* ScNiSi₃ (space group Cmmm): DFT (r2SCAN) unscreened plasma energy of free electrons 4.20 eV, least unscreened plasma energy over polarisations 2.58 eV, lowest plasmon 18.28 eV, sunlight absorbed by an opaque piece 46 %, daylight through a 10 nm film 21 %, width of hyperbolic range 0.00 eV
* C22H13ClN2 (space group P-1): r2SCAN+rVV10 energy above hull 288 meV/atom, cohesive energy 5.46 eV/atom, density 1.45 g/cm³